Calculated properties

HSE06 ΔSCF on r2SCAN+rVV10 geometries run on hydroxylated (0001) slab of wurtzite ZnO (bridging OH: 5.6 nm⁻²), Sn atom (in C3H10NOSn; bonded to O, C and N, and to 2 O of the surface) of the adsorbed product of the step O-SnMe(NMe2)2* + H2O → O-SnMe(NMe2)(OH)* + HNMe2 (earlier: SnMe(NMe2)3 binds at O-H and loses NMe2 as HNMe2), 0.92 nm⁻² coverage (remark: not checked against measurements; the slab has an unscreened polarization field; the product may have lower forms) finished: core-level Sn 3d5/2 binding-energy shift (relative to Sn bonded to 3 N and C in gaseous SnMe(NMe2)3) = -2.01 eV
r²SCAN run on diffusion of the pair of substitutional Mo and a vacancy on Ti sites along the (131) twin boundary in C54 TiSi2, axis convention a < b < c (shortest to longest) (remark: not checked against measurements) finished: ΔE_seg (reference: same defect in bulk TiSi2, negative = segregation favored) = -1.11 eV
LDA run on parallel bilayer WSi2N4 sliding AbBcBbA BcCaCcB → AbBcBbA CaAbAaC (sites lettered from the bottom, anions in capitals), ε_biaxial = +4%, registry given bottom first, anions in caps (remark: the same calculation in r2SCAN+rVV10 missed its lab check) finished: shear soliton width (Frenkel-Kontorova model) = 6.43 nm
GGA-PBEsol run on Pca2₁ HfO2 with 6.25% Sc on cation sites, compensated by vacancies on 1.56% of O sites, Hf30Sc2O63 SQS supercell, one configuration, matched to the polar phase's (111) plane at -3% biaxial strain, own lowest-energy orientation (remark: not checked against measurements) finished: total energy relative to the ferroelectric orthorhombic (Pca2_1) film = -1.6 meV per formula unit
HSE06 at r2SCAN's lattice run on zinc-blende InP (F-43m), Be on In's site next to Sn on In's site, charge 0, Cs symmetry, local vibrational mode: the 3rd highest of 6 finished: harmonic vibrational frequency (64-site supercell, single k-point) = 409 cm⁻¹
r2SCAN with a full core hole run on In-Ga-Zn oxide (amorphous, 3:2:1 metal atomic ratio), O atom (of a hydroxyl; neighbours Ga at 1.92 Å (which has 4 O), In at 2.17 Å (6 O), In at 2.46 Å (6 O); H at 0.998 Å; 1.0 Å from the defect) at interstitial H (charge +1; as a hydroxyl; nearest metals Ga at 2.5 Å, In at 2.6 Å, Ga at 2.6 Å, In at 2.7 Å and In at 2.8 Å), spectrum broadened by 1 eV, photon energies calibrated using the experimental ZnO peak (remark: not checked against measurements; a learned potential made the glass) finished: oxygen K-shell absorption cross-section σ at the spectrum's only peak = 1.56 Mb
r2SCAN-D4//rev-vdW-DF2 run on crystalline Os3(CO)10H2, crystalline molecular solid, P-1 symmetry, primitive-cell Z = 2 (remark: the same calculation in rev-vdW-DF2 missed its lab check on differences between like compounds) finished: E_sub (no ZPE or thermal corrections) = 107.1 kJ mol⁻¹, latent heat of sublimation at 298 K = 102.1 kJ mol⁻¹, D4 dispersion contribution to the static sublimation energy = 71.4 kJ mol⁻¹
HSE06 run on monoclinic HfO2 (P2_1/c, No. 14), complex formed by a vacant oxygen site and hafnium-site barium, charge -1, spin 1/2, on the O site with 3 Hf at a mean 2.08 Å, about C1 symmetry, nucleus: O with 4 Hf at 2.17 to 2.27 Å, 2.19 Å from the atom with the most spin finished: p-orbital spin population in the atom's PAW sphere = 0.023 electrons
collision theory for hard spheres 5 Å across run on formation of PtH(GeH3)(CH3)2 from Pt(CH3)2 and GeH4 by gas-phase oxidative addition (remark: not checked against measurements; no saddle was found, and the real rate may be far lower; may be far slower at low pressure) finished: common logarithm of an upper bound on the second-order rate coefficient in cm³ molecule⁻¹ s⁻¹ at 100 °C in the infinite-pressure limit = -9.5, common logarithm of an upper bound on the second-order rate coefficient in cm³ molecule⁻¹ s⁻¹ at 200 °C in the infinite-pressure limit = -9.5, common logarithm of an upper bound on the second-order rate coefficient in cm³ molecule⁻¹ s⁻¹ at 300 °C in the infinite-pressure limit = -9.4, common logarithm of an upper bound on the second-order rate coefficient in cm³ molecule⁻¹ s⁻¹ at 400 °C in the infinite-pressure limit = -9.4
r2SCAN+rVV10 run on O-adsorbed Nb(110) (θ = 9.8 O/nm², initially adsorbate-free surface), simulation cell with a 0.92 nm² cross-section parallel to the surface (remark: this method missed its lab check on level shifts) finished: electronic work function = 4.67 eV, change in surface work function compared with the surface before modification = -0.02 eV
LAK on r2SCAN geometries run on amorphous ternary oxide containing indium and gallium in a mole ratio of 1 to 2, Ga atom (with a share of the trapped electrons; neighbours O at 1.78, 1.93 and 1.94 Å; nearest metal Ga at 2.39 Å; 2.5 Å from the defect) at an O vacancy holding one H (charge -1; as H on metal; the missing O was bonded to 3 Ga; nearest metals Ga at 1.9 Å, Ga at 2.2 Å, Ga at 2.5 Å, Ga at 2.5 Å and Ga at 2.9 Å) (remark: such values missed their lab check; a learned potential made the glass; metals trap two of the electrons, and in HSE06 such forms are almost never as stable as charge +1; includes a lasting rearrangement of the glass) finished: ⁷¹Ga quadrupolar coupling constant C_Q = -28.8 MHz, electric field gradient asymmetry parameter = 0.09
HISS run on 3C-SiC (F-43m, No. 216), nitrogen interstitial, net magnetization 1 μB (q = +2), 0 μB (q = +1) (remark: the spin is unsure; such values missed their lab check) finished: E(q = +2, R_eq of q = +1) − E(q = +2, R_eq of q = +2) = 0.56 eV, electron–phonon coupling strength (Huang–Rhys factor) in charge state +2, from the geometry of charge state +1 = 7.7, effective phonon energy at charge +2, +2/+1 configuration coordinate = 68 meV, E(q = +1, R_eq of q = +2) − E(q = +1, R_eq of q = +1) = 0.62 eV, electron–phonon coupling strength (Huang–Rhys factor) in charge state +1, from the geometry of charge state +2 = 7.9, effective phonon energy at charge +1, +2/+1 configuration coordinate = 75 meV
PBE0-D3(BJ)/SMD//B3LYP-D4 with no outer waters run on the aqueous conversion of [VO(NH3)(OH)(H2O)3]⁺ (distorted octahedral, doublet) to [VO(NH3)(OH)(H2O)2]⁺ (trigonal bipyramidal, doublet), balanced by liquid water (remark: not checked against measurements) finished: standard free energy change ΔG° at 25 °C = -3.5 kJ mol⁻¹
r²SCAN run on amorphous In-Ga-Zn oxide (In:Ga:Zn = 2:1:3), Zn atom (bonded to 4 O; 2.43 Å from the defect) at interstitial H (charge +1; as a hydroxyl; nearest metals Zn at 2.4 Å, In at 2.5 Å, Zn at 2.7 Å, In at 2.7 Å and Ga at 3.0 Å) (remark: such values missed their lab check; a learned potential made the glass; includes a lasting rearrangement of the glass) finished: C_Q(⁶⁷Zn) = 23.2 MHz, electric field gradient asymmetry parameter = 0.35
rev-vdW-DF2 run on atomic O adsorbed on Al-terminated RuAl(100) precovered with 11.2 CO per nm², 1.07 nm² cell (remark: this method missed its lab check on clean surfaces; the layer rearranges into a higher form than its reference, and a lower one may exist) finished: ΔE_form (ref. H2O(g) and H2(g)) = 0.03 eV, change in adsorbate binding energy from the clean surface (positive = weakened, negative = strengthened) = 1.14 eV
optB88-vdW//rev-vdW-DF2 run on the reaction CH3OH* → CH2OH* + H* on Ir(211) precovered with 1.8 CH2CHCH2 per nm², 1.09 nm² cell (remark: the same calculation in rev-vdW-DF2 missed its lab check on clean surfaces' barriers; any barrier to entering the layer is left out) finished: saddle-point energy with respect to the gaseous reactant = -0.18 eV
PBEsol on r2SCAN geometries run on reconstructed OH-terminated amorphous InGaZnO4 surface with 0.9 HF/nm² added, recoil ejection of GaF from the surface, surface-normal impulse toward the vacuum on all of GaF, linked to the slab by 4 Ga–O bonds, its Ga located 1.70 Å below the uppermost atom, 1.16 nm² cell at 0 K (remark: not checked against measurements; a learned potential made the glass) finished: unrelaxed binding energy of GaF (cost of removal as a neutral unit, all atoms fixed) = 8.37 eV
PW6B95-D3(BJ)//ωB97X-D3(BJ) run on formation of RhH(CH2CHCH2)(GeH3)(CO) from Rh(CH2CHCH2)(CO) and GeH4 by gas-phase oxidative addition (remark: the same calculation in ωB97M-V missed its lab check on transition metals' reaction enthalpies; the bond is only partly broken in the product) finished: ΔH_r(T = 298 K) = -115.6 kJ mol⁻¹
CCSD(T) with a fixed core hole on r2SCAN+rVV10 geometries run on gaseous imidazole, C atom (bonded to H, C and N; the higher in binding energy of 2 such), gas phase, single molecule finished: C 1s core-level shift with respect to C bound to 4 H atoms in gaseous CH4 = 0.45 eV
r2SCAN on HSE06 geometries run on diamond cubic Si, complex formed by substitutional indium and substitutional gold, charge +1, spin 1/2, about Cs symmetry, nucleus: Si with 3 Si at 2.33 to 2.37 Å and 1 Au at 2.43 Å, 4.15 Å from the atom with the most spin, mean of 2 alike finished: net unpaired spin inside the atomic Voronoi polyhedron = 0.067 electrons
TASK run on interstitial hydrogen close to the interface of o-HfO2(100) with amorphous SiO2, distance to interface 1 = 1.8 Å, in a-SiO2, CN(O) = 1 at q = +1, CN(Si) = 1 at q = -1 (remark: one site in one model; shallow levels aren't counted) finished: most stable charge state for E_F at the valence band maximum of orthorhombic HfO2 = 1 e, thermodynamically stable charge state at E_F = E_CBM of orthorhombic HfO2 = -1 e
a mean-field microkinetic model on optB88-vdW//rev-vdW-DF2 (worse than guessing on published processes) run on thermal ALD HfSi (substrate: HfSi(210) with b < c < a, termination: Si, pulse order: HfCl4, SiH3N(CH3)2), doses: 10 Pa for 2 s then 100 Pa for 10 s, with 5 s purges (remark: this model missed its lab check; saturation is unsure, as dense layers rebuild the surface; no growth of HfSi, with solid Si3N4 favoured; that may be false, as this functional puts deposition too far uphill) finished: net Hf deposition per ALD cycle at 100 °C = 0.00 atoms/nm², net Si deposition per ALD cycle at 100 °C = 0.00 atoms/nm²
HSE06 run on V_O–N complex near the a-HfO2/a-Al2O3 interface, within non-crystalline Al2O3, 0.1 Å from interface no. 1 (remark: one site in one model; includes a wider rearrangement of the stack; this method missed its lab check) finished: thermodynamic charge-state transition energy (+2/+1) measured from the valence band top of amorphous HfO2 = 2.26 eV, thermodynamic charge-state transition energy (+1/-1) measured from the valence band top of amorphous HfO2 = 2.40 eV
r²SCAN run on O interstitial in amorphous In-Ga-O (In:Ga = 1:5), charge 0, as a peroxide ion, with O bonded to Ga at 1.86 Å, Ga at 2.35 Å, and O bonded to Ga at 2.04 Å, Ga at 2.19 Å, In at 2.32 Å (remark: a learned potential made the glass) finished: d(O–O) = 1.458 Å, highest harmonic vibrational frequency of the defect atoms (host fixed) = 924 cm⁻¹, average partial charge of that oxygen from Bader analysis = -0.71 e